Ge₃Te₄ (C2/m)
functional: HSEsol
formation energy: -0.02 eV per atom

Sc3AgGa2 (P-3m1)
functional: r2SCAN
formation energy: -0.54 eV per atom